First-principles data

Task: estimate the DFT-r2SCAN result for GaAs [F-43m] (in tension along [211], other stresses relaxed).
Answer: σ_true (tension, ε = 15%) 13.0 GPa, σ_true (tension, ε = 17.5%) 13.4 GPa, σ_true (tension, ε = 20%) 13.2 GPa and σ_true (tension, ε = 22.5%) 11.5 GPa

Task: estimate the DFT-PBEsol result for a periodically ordered alloy containing 1 C_Si per 8 Si lattice sites in Si [Fd-3m, cubic] (neutral Si7C cell of symmetry P-43m, in tension along [111], other stresses relaxed).
Answer: σ_true (tension, ε = 1%) 2.01 GPa, σ_true (tension, ε = 2.5%) 4.94 GPa, σ_true (tension, ε = 5%) 9.49 GPa, σ_true (tension, ε = 7.5%) 13.4 GPa, σ_true (tension, ε = 10%) 16.6 GPa and σ_true (tension, ε = 12.5%) 18.7 GPa